Within RPBE on rescaled r2SCAN geometries, one F atom captured by the W monovacancy in WC [P-6m2] (remark: not checked against measurements) is found to have a base-10 logarithm of the number of vacancies per host atom needed to bind half of the fluorine atoms at 100 °C of -49.4, a base-10 logarithm of the number of vacancies per host atom needed to bind half of the fluorine atoms at 400 °C of -27.9 and a base-10 logarithm of the number of vacancies per host atom needed to bind half of the fluorine atoms at 800 °C of -17.9. F trapped at a vacancy of Si in CoSi2 [Fm-3m] was studied in PBEsol on rescaled r2SCAN geometries (remark: not checked against measurements), where its base-10 logarithm of the number of vacancies per host atom needed to bind half of the fluorine atoms at 100 °C equals -15.2, its base-10 logarithm of the number of vacancies per host atom needed to bind half of the fluorine atoms at 400 °C equals -8.2 and its base-10 logarithm of the number of vacancies per host atom needed to bind half of the fluorine atoms at 800 °C equals -4.9. One F atom captured by the Ti monovacancy in Ti2AlC [P6_3/mmc] was studied in DFT-r2SCAN (remark: not checked against measurements; the lone vacancy reconstructs, with one Al atom moved from its own site to a site of Ti), where its base-10 logarithm of the number of vacancies per host atom needed to bind half of the fluorine atoms at 100 °C equals -25.8, its base-10 logarithm of the number of vacancies per host atom needed to bind half of the fluorine atoms at 400 °C equals -14.3 and its base-10 logarithm of the number of vacancies per host atom needed to bind half of the fluorine atoms at 800 °C equals -9.0.